compound & space group & method & rms displacement at 298 K (O, a) [Å] & rms displacement at 298 K (O, b) [Å] & rms displacement at 298 K (O, c) [Å] \\
\hline
orthorhombic inverse perovskite Ca$_{3}$GeO & Pnma & r2SCAN meta-GGA & 0.080 & 0.081 & 0.081 \\
La2O2(CO3) & C2/c & r2SCAN meta-GGA & 0.111 & 0.113 & 0.088 \\